Computed values

compound, symmetry, method, result
tetragonal MoIr5Ga4, No. 123, r2SCAN meta-GGA, C_abs/V of a small sphere in water (400–700 nm) 14 μm²/μm³; C_abs/V of a small sphere in water (700–1350 nm) 5.0 μm²/μm³
tetragonal Ti4Mn, No. 87, r2SCAN meta-GGA, "Ti 3d orbital occupancy per atom 3.0; titanium 3d band centre (filled states only, Fermi level at zero) -1.41 eV; Mn 3d orbital occupancy per atom 6.1; manganese 3d band centre (filled states only, Fermi level at zero) -1.55 eV"
tetragonal SrIr4In2Ge4, No. 121, r2SCAN shifted to the HSE06 gap, "refractive index at 589 nm (E ⊥ c) 4.70; n (E ∥ c, λ = 589 nm) 4.42"
tetragonal ScHf2Al2, No. 127, r2SCAN meta-GGA, average volume per atom 20.1 Å^3/atom